Simulation summary

Task: estimate the G0W0 from r2SCAN result for MgS (F-43m) (atoms: as cut).
Answer: computed band gap by G0W0 5.59 eV

Task: estimate the G0W0 from r2SCAN result for bismuth oxyselenide (I4/mmm).
Answer: computed band gap by G0W0 1.24 eV

Q: What does G0W0 from r2SCAN give for antiperovskite Ca₃BiN (against: InP)?
A: The computed band gap by G0W0 is 1.39 eV.

Task: estimate the G0W0 from r2SCAN result for orthorhombic thallium monoiodide.
Answer: computed band gap by G0W0 3.25 eV
Experiment gives it a band gap of 2.8 eV.